DFT results

Compound & System & Functional & Remark & Coating thickness t (highest atom of the surface before coating to highest atom of the monolayer, H ignored) [Å] \\
\hline
bare WC(0001), ending in W & ordered monolayer of the thiol C18H38S (R-SH → RS* + ½ H2, R = octadecyl), 2-molecule cell, 5.47 molecules/nm² & rev-vdW-DF2 & this kind of calculation missed its lab check & 22.6 \\
pristine Au(111) & ordered monolayer of the phosphonic acid C10H6F17O3P (R-PO(OH)2 → RPO3* + H2, R = 1H,1H,2H,2H-perfluorodecyl), 1-molecule cell, 2.29 molecules/nm² & rev-vdW-DF2 & this kind of calculation missed its lab check; without the herringbone reconstruction & 11.8 \\
bare Ru(0001) & ordered monolayer of the phosphonic acid C7H9O3P (R-PO(OH)2 → RPO3H* + ½ H2, R = benzyl), 3.97 molecules per nm², 2 per cell & rev-vdW-DF2 & this kind of calculation missed its lab check & 7.1 \\
bare Ta(110) & ordered monolayer of the phosphonic acid C11H26NO3P (R-PO(OH)2 → RPO3H* + ½ H2, R = 11-aminoundecyl), 4.35 molecules per nm², 1 per cell & rev-vdW-DF2 & this kind of calculation missed its lab check & 15.7 \\
bare NiAl(110) & ordered monolayer of the thiol C18H38S (R-SH → RS* + ½ H2, R = octadecyl), 3.46 molecules per nm², 2 per cell & rev-vdW-DF2 & this kind of calculation missed its lab check & 15.6 \\